DFT results

Within r²SCAN, Ag4Zn2TiGeS8 (C2) (on the lattice of Ag4Zn2TiGeSe8) is found to have a mean nearest-neighbour distance of 2.417 Å and an average distance from the S site to its 4 nearest neighbors of 2.544 Å. Ge₅Si₄C (Imm2, no. 44) (+3% biaxial (001) strain at constant perpendicular cell length) was studied in r²SCAN, where its mean nearest-neighbour distance equals 2.335 Å, its minimum first-shell distance around Ge equals 2.246 Å and its distance from germanium to the furthest atom in its first coordination sphere equals 2.444 Å. Ti₃S₄Te₂ (P3̄m1, no. 164) (-2.25% biaxial (0001) strain at constant perpendicular cell length) was studied in r2SCAN+D3(BJ), where its mean nearest-neighbour distance equals 2.475 Å, its minimum first-shell distance around Ti equals 2.369 Å and its distance from titanium to the furthest atom in its first coordination sphere equals 2.426 Å. Heusler MnCo2Si (Fm-3m) (+1.6% biaxial strain in the (001) plane, other dimensions held) was studied in PBEsol, where its mean nearest-neighbour distance equals 2.433 Å, its minimum first-shell distance around Si equals 2.433 Å and its distance from silicon to the furthest atom in its first coordination sphere equals 2.433 Å. Nb3Mo3PbGe (R3) (+3% uniaxial strain along [0001], other dimensions held) was studied in r²SCAN, where its mean nearest-neighbour distance equals 2.609 Å, its minimum first-shell distance around Ge equals 2.859 Å and its distance from germanium to the furthest atom in its first coordination sphere equals 2.916 Å. the Zr-Co-Ni compound Zr₂Co₃Ni (R3̄m, no. 166) (+1.5% biaxial (101̄0) strain at constant perpendicular cell length) was studied in r²SCAN, where its mean nearest-neighbour distance equals 2.577 Å, its minimum first-shell distance around Zr equals 2.849 Å and its distance from zirconium to the furthest atom in its first coordination sphere equals 3.011 Å. Within r²SCAN, Sn₅Se₄Te (I4/mmm, no. 139) (at the lattice parameters of Pb₅Se₄Te) is found to have a mean nearest-neighbour distance of 2.962 Å and an average distance from the Sn site to its 6 nearest neighbors of 3.129 Å. beta-aluminium titanate (uniaxial ε_[001] = +2%, ε⊥ = 0) was studied in r²SCAN, where its mean nearest-neighbour distance equals 1.854 Å, its minimum first-shell distance around O equals 1.832 Å and its distance from oxygen to the furthest atom in its first coordination sphere equals 2.177 Å. Within r²SCAN, Si2BGe (C2/m) (on the lattice of Si2CGe) (remark: doubtful: a label or description may not fit the structure that was computed) is found to have a mean nearest-neighbour distance of 2.101 Å and an average distance from the B site to its 4 nearest neighbors of 1.976 Å. Within r²SCAN, Pb₆CdSnSe₈ (lead cadmium tin selenide) (P2/m, no. 10) (at the lattice parameters of Pb₆CdSnS₈) is found to have a mean nearest-neighbour distance of 2.896 Å and an average distance from the Se site to its 6 nearest neighbors of 2.949 Å. Within HSE06, K₂CaCd₂Te₄ (potassium calcium cadmium telluride) (C2/m, no. 12) (at the lattice parameters of K₂SrCd₂Te₄) is found to have a mean nearest-neighbour distance of 3.062 Å and an average distance from the Ca site to its 10 nearest neighbors of 3.517 Å. the V-Rh compound VRh (Cmmm, no. 65) (uniaxial ε_[010] = -2.25%, ε⊥ = 0) was studied in r²SCAN, where its mean nearest-neighbour distance equals 2.468 Å, its minimum first-shell distance around V equals 2.329 Å and its distance from vanadium to the furthest atom in its first coordination sphere equals 2.794 Å. Within HSE06, InGaS₃ (indium gallium sulfide) (P6₁, no. 169) (uniaxial ε_[0001] = -4.5%, ε⊥ = 0) is found to have a mean nearest-neighbour distance of 2.306 Å, a minimum first-shell distance around Ga of 2.251 Å and a distance from gallium to the furthest atom in its first coordination sphere of 2.293 Å. Sr3Mg3In2Ga (P-62m) (on the lattice of Ca3Mg3In2Ga) was studied in r²SCAN, where its mean nearest-neighbour distance equals 3.039 Å and its average distance from the Sr site to its 11 nearest neighbors equals 3.412 Å. Within r2SCAN+D3(BJ), Cd₂SnGeS₆ (R3, no. 146) (at the lattice parameters of Zn₂SnGeS₆) is found to have a mean nearest-neighbour distance of 2.415 Å and an average distance from the Cd site to its 3 nearest neighbors of 2.513 Å. Within r2SCAN+D3(BJ), WTi2S2Se4 (P3m1) (-3% biaxial strain in the (0001) plane, other dimensions held) is found to have a mean nearest-neighbour distance of 2.478 Å, a minimum first-shell distance around W of 2.424 Å and a distance from tungsten to the furthest atom in its first coordination sphere of 2.424 Å. MgZnBiSbN₄ (Pc, no. 7) (+2% biaxial (001) strain at constant perpendicular cell length) was studied in r²SCAN, where its mean nearest-neighbour distance equals 2.078 Å, its minimum first-shell distance around Sb equals 2.005 Å and its distance from antimony to the furthest atom in its first coordination sphere equals 2.042 Å. Within r²SCAN, the Ba-Zn-Sn compound Ba₂Zn₂Sn (C2/c, no. 15) (at the lattice parameters of Ba₂Au₂Sn) is found to have a mean nearest-neighbour distance of 2.987 Å and an average distance from the Zn site to its 10 nearest neighbors of 3.304 Å. Within r²SCAN, the Ti-Au-Al compound Ti₄AuAl₃ (P4/mmm, no. 123) (at the lattice parameters of Ti₄AuIn₃) is found to have a mean nearest-neighbour distance of 2.946 Å and an average distance from the Al site to its 12 nearest neighbors of 2.965 Å. Within r²SCAN, Ta2FeIr3 (Cmmm) (on the lattice of V2FeIr3) is found to have a mean nearest-neighbour distance of 2.585 Å and an average distance from the Ta site to its 12 nearest neighbors of 2.699 Å. Within r²SCAN, Lu3PBi2 (P-3m1) (-2.25% biaxial strain in the (0001) plane, other dimensions held) is found to have a mean nearest-neighbour distance of 2.898 Å, a minimum first-shell distance around P of 2.784 Å and a distance from phosphorus to the furthest atom in its first coordination sphere of 2.784 Å. Within r²SCAN, the Fe-Mn compound Fe₇Mn₃ (P3m1, no. 156) ([0001], [112̄0] shear strain component = +6.75%) is found to have a mean nearest-neighbour distance of 2.332 Å, a minimum first-shell distance around Mn of 2.337 Å and a distance from manganese to the furthest atom in its first coordination sphere of 2.639 Å. nevskite (bismuth monoselenide) (P3̄m1, no. 164) ([112̄0], [0001] shear strain component = +4.5%) was studied in r2SCAN+D3(BJ), where its mean nearest-neighbour distance equals 2.910 Å, its minimum first-shell distance around Se equals 2.848 Å and its distance from selenium to the furthest atom in its first coordination sphere equals 3.108 Å. Within r²SCAN, Sn2Cu5S7 (C2) (+2.4% biaxial strain in the (100) plane, other dimensions held) is found to have a mean nearest-neighbour distance of 2.341 Å, a minimum first-shell distance around Cu of 2.316 Å and a distance from copper to the furthest atom in its first coordination sphere of 2.370 Å. Within r²SCAN, MgCd₃S₂TeSe (Pm, no. 6) (at the lattice parameters of MgZn₃S₂TeSe) is found to have a mean nearest-neighbour distance of 2.445 Å and an average distance from the Cd site to its 4 nearest neighbors of 2.523 Å. Within r²SCAN, In₂B₂N₃P (Imm2, no. 44) (at the lattice parameters of In₂B₂N₃As) is found to have a mean nearest-neighbour distance of 1.738 Å and an average distance from the P site to its 2 nearest neighbors of 1.946 Å. Within PBEsol, the Ta-Fe compound TaFe (Pm3̄m, no. 221) (++−− spin pattern) is found to have a mean nearest-neighbour distance of 2.621 Å. Within r2SCAN+D3(BJ), Hf₂Zr₂Se₇Te (Cm, no. 8) (uniaxial ε_[001] = +2%, ε⊥ = 0) is found to have a mean nearest-neighbour distance of 2.697 Å, a minimum first-shell distance around Zr of 2.674 Å and a distance from zirconium to the furthest atom in its first coordination sphere of 2.897 Å. Ga₂TeSe₄ (I4/m, no. 87) (uniaxial ε_[001] = +2%, ε⊥ = 0) was studied in HSE06, where its mean nearest-neighbour distance equals 2.494 Å, its minimum first-shell distance around Ga equals 2.441 Å and its distance from gallium to the furthest atom in its first coordination sphere equals 2.441 Å. Within PBEsol, AuBi2S3F (P21/m) (on the lattice of AgBi2S3F) is found to have a mean nearest-neighbour distance of 2.616 Å and an average distance from the Au site to its 8 nearest neighbors of 2.782 Å. Within r2SCAN+rVV10, SnC₂N₂Se₂ (P1̄, no. 2) (at the lattice parameters of SnC₂N₂S₂) is found to have a mean nearest-neighbour distance of 1.493 Å and a mean radius of the first coordination shell around the selenium site of 1.773 Å. Ba₂WInO₆ (barium tungsten indium oxide) (Fm3̄m, no. 225) (at the lattice parameters of Ba₂WAlO₆) was studied in r²SCAN, where its mean nearest-neighbour distance equals 2.107 Å and its average distance from the In site to its 6 nearest neighbors equals 2.049 Å.